Calculated properties

Formula  Symmetry  Case  Functional  Remark  Surface energy [J/m²]
rhombohedral Na2ScO6I(11-20) surface  R-3  8.2-Å-thick slab  LDA  doubtful: it includes the strain energy of another functional's geometry  1.57
monoclinic Bi2SO6(001) surface  C2/c  11.7-Å-thick slab  PBEsol  -  0.43